First-principles data

At the DFT-LDA level, a neutral Se vacancy (site 1 of 3) in Mo2Se3Te (space group Pm) (24-atom cell, from the pure elements) (remark: doubtful: it includes the strain energy of another functional's geometry) shows a formation enthalpy of 3.4 eV. According to SG4, a neutral Pd-site vacancy (V(Pd)) (next to 10 Pd and 2 Ti) in TiPd8 (space group I4/mmm) (27-atom supercell, Pd-rich conditions) (remark: doubtful: it includes the strain energy of another functional's geometry) has a formation enthalpy of 1.9 eV. According to WC, a neutral Au-site vacancy (V(Au)) in K2AuAgO4 (space group Amm2) (32-atom simulation cell, with respect to the elemental phases) (remark: doubtful: it includes the strain energy of another functional's geometry) has a formation enthalpy of 4.0 eV. At the SCAN+rVV10 level, a neutral S-site vacancy (V(S)) (next to 1 Cd and 5 Pb) in Pb6CdSnS8 (space group P2/m) (32-atom simulation cell, with respect to the elemental phases) (remark: doubtful: it includes the strain energy of another functional's geometry) shows a formation enthalpy of 2.4 eV. At the GGA-PBEsol level, a neutral Bi-on-Sc antisite in ScBiO3 (space group R-3) (30-atom cell, from the pure elements) shows a formation enthalpy of 6.2 eV. According to SevenNet-0 (machine-learned potential), a neutral Ge antisite on the Ni site (Ge(Ni)) in BaNiRuGe2 (space group I-4m2) (25-atom simulation cell, with respect to the elemental phases) (remark: doubtful: it relaxed to a cell whose proportions differ from the given one's by over 8%) has a formation enthalpy of 0.9 eV. At the r2SCAN+rVV10 level, a neutral Pd vacancy (14-fold site) in MgYPd5P2 (space group P4/mmm) (36-atom cell, from the pure elements) shows a formation enthalpy of 1.9 eV. According to BEEF-vdW, a neutral N-site vacancy (V(N)) (site 2 of 4) in Y4Sc3InN8 (space group P2/m) (32-atom simulation cell, with respect to the elemental phases) (remark: doubtful: it includes the strain energy of another functional's geometry) has a formation enthalpy of 3.6 eV. At the DFT-LDA level, a neutral Ta-site vacancy (V(Ta)) in LiBa4Ta3O12 (space group Im-3m) (40-atom simulation cell, with respect to the elemental phases) (remark: doubtful: it includes the strain energy of another functional's geometry) shows a formation enthalpy of 17.5 eV. According to r²SCAN, neutral interstitial P (P(i)) in RaIn2P2 (space group P63/mmc) (30-atom simulation cell, with respect to the elemental phases) has a formation enthalpy of 3.2 eV. According to HSE, a neutral O-site vacancy (V(O)) (next to 2 Nb and 1 Zr) in ZrNbNO3 (space group P21) (24-atom simulation cell, with respect to the elemental phases) has a formation enthalpy of 5.6 eV. According to HSE, a neutral O-site vacancy (V(O)) (site 2 of 3) in ordered Hf0.25Ti0.75O2 (space group Immm) (36-atom simulation cell, with respect to the elemental phases) (remark: doubtful: it includes the strain energy of another functional's geometry) has a formation enthalpy of 5.5 eV. According to r²SCAN, a neutral Si-site vacancy (V(Si)) (site 1 of 8) in Zr2Ti5NiSi8 (space group Pm) (32-atom simulation cell, with respect to the elemental phases) has a formation enthalpy of 1.7 eV. According to DFT-LDA, a neutral Zn antisite on the Fe site (Zn(Fe)) in ScFeZn4 (space group F-43m) (24-atom simulation cell, with respect to the elemental phases) (remark: doubtful: it includes the strain energy of another functional's geometry) has a formation enthalpy of -0.4 eV. According to MACE-MPA-0 (machine-learned potential), a neutral Sb antisite on the In site (Sb(In)) (site 3 of 6) in In6P2As3Sb (space group P3m1) (36-atom simulation cell, with respect to the elemental phases) has a formation enthalpy of 0.1 eV. According to rVV10, a neutral Mo antisite on the Te site (Mo(Te)) (site 1 of 3) in ordered MoS1.25Te0.75 (space group Pm) (24-atom simulation cell, with respect to the elemental phases) has a formation enthalpy of 4.1 eV. At the PET-MAD-S 1.6 (machine-learned potential) level, a neutral Al-site vacancy (V(Al)) (4-fold site) in Sr2Au4Al3Ge (space group P-4m2) (40-atom simulation cell, with respect to the elemental phases) shows a formation enthalpy of 0.6 eV. According to GGA-PBEsol, a neutral Sb-site vacancy (V(Sb)) (site 2 of 7) in InGa6Sb7 (space group P1) (28-atom simulation cell, with respect to the elemental phases) has a formation enthalpy of 2.1 eV. According to r2SCAN+SOC, neutral interstitial N (N(i)) in Sc2ZrGaN (space group P4/mmm) (40-atom simulation cell, with respect to the elemental phases) (remark: doubtful: it includes the strain energy of another functional's geometry) has a formation enthalpy of -1.8 eV. According to GGA-PBEsol, a neutral Pd-on-Cu antisite (next to 6 Cu and 8 Pd) in Pd6Cu5Ge (space group Immm) (24-atom cell, from the pure elements) has a formation enthalpy of 0.4 eV. At the GGA-PBEsol level, a neutral Bi vacancy in Y4BiAsTe2 (space group P2/m) (32-atom cell, from the pure elements) shows a formation enthalpy of 2.7 eV. According to r2SCAN+rVV10+SOC, a neutral Ag vacancy (site 6 of 8) in Ag8CuIn3 (space group P3m1) (48-atom cell, from the pure elements) (remark: doubtful: it includes the strain energy of another functional's geometry) has a formation enthalpy of 0.7 eV. According to PET-MAD-S 1.6+D3(BJ) (machine-learned potential), a neutral Se-site vacancy (V(Se)) (site 4 of 6) in HfPt3S2Se6 (space group Cm) (24-atom simulation cell, with respect to the elemental phases) has a formation enthalpy of 2.5 eV. At the SevenNet-l3i5 (machine-learned potential) level, a neutral H interstitial (H(i)) in NdPd3S4 (space group Pm-3n) (32-atom simulation cell, with respect to the elemental phases) shows a formation enthalpy of 0.2 eV. According to r²SCAN, a neutral Y antisite on the Mg site (Y(Mg)) in Mg3Y (space group Pm-3m) (32-atom supercell, Y-rich conditions) has a formation enthalpy of 0.2 eV. According to GGA-PBEsol, a neutral Sb-site vacancy (V(Sb)) in In3AlAs3Sb (space group Pmm2) (32-atom simulation cell, with respect to the elemental phases) has a formation enthalpy of 2.8 eV. According to N12, a neutral Al-on-Zn antisite in BaZn2Al (space group R-3m) (32-atom cell, from the pure elements) (remark: doubtful: it includes the strain energy of another functional's geometry) has a formation enthalpy of 0.1 eV. According to HSE, a neutral O interstitial in AgCuAl6 (space group Fm-3m) (32-atom cell, from the pure elements) (remark: doubtful: it includes the strain energy of another functional's geometry) has a formation enthalpy of -3.3 eV. At the r²SCAN level, a neutral C-site vacancy (V(C)) (site 2 of 3) in NbTi5C6 (space group P-3m1) (48-atom simulation cell, with respect to the elemental phases) shows a formation enthalpy of 1.2 eV. At the GGA-PBEsol level, a neutral Ta-site vacancy (V(Ta)) in TaPO5 (space group P4/nmm) (28-atom simulation cell, with respect to the elemental phases) shows a formation enthalpy of 19.3 eV. At the N12 level, a neutral Pt-site vacancy (v(Pt)) (site 3 of 4) in V2Pt9Zn (space group P4/mmm) (48-atom simulation cell, with respect to the elemental phases) (remark: doubtful: it includes the strain energy of another functional's geometry) shows a formation enthalpy of 2.1 eV. At the GGA-PBEsol level, a neutral Te vacancy (site 2 of 3) in Ba2AlTe4 (space group P21/m) (28-atom cell, from the pure elements) (remark: doubtful: the k-mesh, or the interpolation on it, may be too coarse) shows a formation enthalpy of 2.2 eV.